Computed values

Mn5Si3-type Y5Si3, substitutional Pt on the Si site (PtSi), 1-in-12 replacement; DFT-LDA (remark: doubtful: it includes the strain energy of another functional's geometry); substitution energy: -0.05 eV
perovskite SnCdO3, substitutional Ga on the Sn site (GaSn), 1-in-8 replacement; HSE06 hybrid DFT; substitution energy: 2.31 eV
intermetallic TiIrPt2 (P4/mmm), substitutional Au on the Pt site (AuPt), 1-in-16 replacement; PET-OMat-S (machine-learned potential); substitution energy: 1.05 eV
magnesium boride (MgB7) (Imma), substitutional Ge on the B site (GeB) (site 5 of 5), 1-in-56 replacement; r2SCAN+D3(BJ); substitution energy: 4.05 eV
barium zirconium ruthenium oxide (Ba2ZrRuO6) (I4/mmm), substitutional F on the O site (FO), 1-in-18 replacement; DFT (PBEsol); substitution energy: -0.64 eV
strontium molybdenum oxide (Sr3MoO6) (R-3), substitutional K on the Sr site (KSr), 1-in-12 replacement; DFT (PBEsol); substitution energy: 4.48 eV
CsRb3K2As2 (P3m1), Ge substituting for As (next to 1 Cs, 3 K and 7 Rb), 1 in 8; TM (remark: doubtful: it includes the strain energy of another functional's geometry); substitution energy: 2.02 eV
intermetallic Ca3Pt8In (Cm), substitutional Na on the Ca site (NaCa) (next to 4 Ca and 12 Pt), 1-in-9 replacement; DFT (PBEsol); substitution energy: 1.57 eV
θ-TaN (P-6m2), As substituting for N, 1 in 18; r2SCAN+SOC (remark: doubtful: it includes the strain energy of another functional's geometry); substitution energy: 5.27 eV
intermetallic ScPdAg (I4mm), substitutional Pt on the Pd site (PtPd), 1-in-9 replacement; MACE-MPA-0 (machine-learned potential); substitution energy: -0.43 eV
intermetallic ZrCu2Ga (P63/mmc), substitutional Hf on the Zr site (HfZr), 1-in-8 replacement; r2SCAN meta-GGA; substitution energy: 0.19 eV
WNi4 (C2/m), Pt substituting for Ni, 1 in 24; DFT (PBEsol); substitution energy: -0.20 eV